Computed values

* RuCp2 adsorbed on bare Si0.5Ge0.5(100), with buckled dimers (p(2×2)), molecularly adsorbed at 0.82 per nm²: r2SCAN+rVV10 (remark: partly dissociated, with a bond stretched by over 18%; one random arrangement of the alloy) deformation energy of the surface 2.29 eV, adsorbate deformation energy 5.80 eV, interaction energy of the deformed adsorbate and surface -10.02 eV, nonlocal correlation contribution to the adsorption energy (dispersion) -0.68 eV
* pyridine adsorbed on bare amorphous HfO2, molecularly adsorbed at 0.84 per nm²: r2SCAN+rVV10 (remark: one small patch, and a learned potential made the glass) deformation energy of the surface 0.27 eV, adsorbate deformation energy 0.03 eV, interaction energy of the deformed adsorbate and surface -2.21 eV, nonlocal correlation contribution to the adsorption energy (dispersion) -0.33 eV